{"compound": "TiNiCuAl", "space_group": "Imm2", "method": "vdW-DF-cx", "D(E) averaged from about 0.4 eV below to about 0.4 eV above E_F [states/eV per atom]": 0.515}
{"compound": "PtBiSb", "space_group": "P213", "system": "(001) face, slab thickness = 6.6 Å", "method": "DFT-PBEsol", "remark": "doubtful: the gap is so narrow that the bands may be crossed or inverted", "calculated energy gap [eV]": 0.02}